Compound  Space group  Case  Theory  Remark  Conduction-band effective mass [m₀]
ordered In0.5GaAl0.5O3  R3  -3% uniaxial strain parallel to [0001]  GGA-PBEsol  -  0.26
GeTe  -  sheet  rev-vdW-DF2  doubtful  0.12
antifluorite sodium selenide  Fm-3m  -1% (110) biaxial strain  GLLB-SC  -  0.31
SiGe2N4  P21/m  -  PBE+D3  -  0.36
H2SeO4  P212121  +0.5% uniaxial strain parallel to [010]  DFT-LDA  -  0.61
trigonal kalsilite (KAlSiO4)  -  -  GLLB-SC  -  0.54
TeSnO4  Cmmm  -  LDA+U  -  0.44
ordered Cd0.4Zn0.6S  R3m  -3% (11-20) biaxial strain, out-of-plane dimension fixed  mBJ  -  0.27
BaSr2Ti3O9  P-3m1  -  GGA-PBE  -  0.58
GaAl2N2Sb  P21  -  WC  -  0.26
ordered Ta1.5Nb0.5O5  Pmm2  -  GGA-PBE  -  0.59
ordered Ge0.5Si0.5O2  F-43m  -  GGA-PBE  -  0.48
Pb2HfTiO6  P4mm  -  GGA-PBE  doubtful  0.51
ordered MoS0.5Se1.5  -  2D form, ε_biax = +1.6% in plane  LDA (VWN)  -  0.45
ScAgTe2  R3m  -  mBJ  -  0.63
ordered W0.75Mo0.25S1.75Se0.25  P3m1  uniaxial strain ∥ [1-100]: -1.5%, transverse dimensions constant  r²SCAN  doubtful  0.55